r2SCAN+U run on NiGeO6H6 in P21 (remark: the magnetic order is undecided) finished: largest local moment = 1.71 Bohr magnetons, μ0M = 0.21 T, energy of the lowest non-ferromagnetic order relative to the ferromagnetic state = 0.0 meV per magnetic atom
r2SCAN meta-GGA run on CoNi in R-3m, (10-14) surface finished: work function = 4.95 eV
r2SCAN+rVV10 run on HfTi3S6 in R-3, (10-11) surface finished: work function = 4.83 eV
r2SCAN meta-GGA run on Rh3Zr7B16 in R-3m finished: D_calc = 6.82 g/cc, energy above the convex hull of competing phases = 48 meV/atom, cohesive energy = 6.86 eV/atom, electronic DOS g(EF) = 0.23 per eV per atom
r2SCAN meta-GGA run on Ga2TaTi2C2 in P-3m1 finished: bulk modulus = 156 GPa
r2SCAN meta-GGA run on Ir3Os3Re in Pbcm, (010) surface finished: surface energy = 3.34 J m⁻²
HSE06 hybrid DFT run on PdPr2O4 in I4/mmm (remark: 4f levels left out) finished: calculated direct band gap = 1.27 eV
r2SCAN meta-GGA run on ZnCa2O3 in Cmc21 finished: interband spacing to the next-higher band at the electron band edge = 1.71 eV, minimum VB1–VB2 splitting over states near the VBM = 0.03 eV, mh* along the lightest direction = 0.81 m0, energy separation between the VBM and the opposite-spin valence band edge = 0.00 eV, energy separation between the highest and second-highest valence bands at the VBM k-point = 0.40 eV